PET-OMat-S+D3(BJ) (machine-learned potential) gives stannite Cu₂HgGeTe₄ [I-42m, no. 121] (remark: without LO-TO splitting) a highest Γ-point phonon frequency of 227 1/cm.